{"formula": "HfTa2C2Si", "sg": "P3m1, #156", "case": "shear strain of +3% between the [0001] and [1-100] directions", "xc": "PET-OMat-S (machine-learned potential)", "energy relative to the unstrained structure [meV per atom]": 1.734, "shear stress [GPa]": 1.730}
{"formula": "TlGaPAs", "sg": "Pmm2, #25", "case": "-0.75% biaxial strain parallel to (001)", "xc": "MACE-MPA-0 (machine-learned potential)", "energy relative to the unstrained structure [meV per atom]": 0.535, "half-trace of the in-plane stress tensor (compression negative) [GPa]": -0.453}
{"formula": "ordered GaTe0.5Se0.5", "sg": "R3m, #160", "case": "+2.25% [1-100] uniaxial strain", "xc": "PBE+D3(BJ)", "energy relative to the unstrained structure [meV per atom]": 2.936, "uniaxial stress σ (positive in tension) [GPa]": 1.527}
{"formula": "ScCu2InO4", "sg": "C2/m, #12", "case": "-3% equibiaxial strain in (001), other strain components zero", "xc": "PET-OMAD-S (machine-learned potential)", "energy relative to the unstrained structure [meV per atom]": 29.85, "half-trace of the in-plane stress tensor (compression negative) [GPa]": -13.03}
{"formula": "InGa2As2Sb", "sg": "P3m1", "case": "+2.4% uniaxial strain along [1-100]", "xc": "PBE+D3(BJ)", "energy relative to the unstrained structure [meV per atom]": 3.507, "uniaxial stress σ (positive in tension) [GPa]": 1.598}
{"formula": "CuAl2-type Zr2Ni", "case": "-4.5% [100] uniaxial strain", "xc": "EAM (force field)", "energy relative to the unstrained structure [meV per atom]": 5.520, "uniaxial stress σ (positive in tension) [GPa]": -2.383}
{"formula": "ordered NbAs0.25P0.75", "sg": "C2, #5", "case": "-2% biaxial strain parallel to (010)", "xc": "DFT (PBEsol)", "energy relative to the unstrained structure [meV per atom]": 15.51, "half-trace of the in-plane stress tensor (compression negative) [GPa]": -7.606}
{"formula": "ZrPbS", "sg": "P4/nmm, #129", "case": "-3% biaxial strain parallel to (001)", "xc": "DFT (PBE)", "remark": "doubtful: it includes the strain energy of another functional's geometry", "energy relative to the unstrained structure [meV per atom]": 55.49}
{"formula": "Cr2I2ClBr3", "case": "freestanding sheet, strained +1% along both in-plane axes", "xc": "MACE-MPA-0+D3(BJ) (machine-learned potential)", "energy relative to the unstrained structure [meV per atom]": 1.245, "average in-plane stress σ2D (+ tensile, − compressive) [N/m]": 0.428}
{"formula": "Ni2CuAl3", "sg": "Pm, #6", "case": "-0.75% biaxial strain parallel to (100)", "xc": "EAM (force field)", "remark": "doubtful: it relaxed to a cell whose proportions differ from the given one's by over 8%", "energy relative to the unstrained structure [meV per atom]": 0.621, "half-trace of the in-plane stress tensor (compression negative) [GPa]": -0.920}
{"formula": "Li2GaAlO4", "sg": "C2/m, #12", "case": "+1% biaxial strain parallel to (001)", "xc": "PBE+D3", "energy relative to the unstrained structure [meV per atom]": 1.391, "half-trace of the in-plane stress tensor (compression negative) [GPa]": 2.549}
{"formula": "Al2O3", "sg": "Pna21", "case": "+1.5% shear strain between [001] and [010]", "xc": "DFT (PBE)", "energy relative to the unstrained structure [meV per atom]": 0.652, "shear stress [GPa]": 1.493}